Q: What does PW91 give for D022 Ga₃Ta (at 9 gigapascals)?
A: The density of states within about 0.2 eV of the Fermi level is 0.178 states/eV per atom.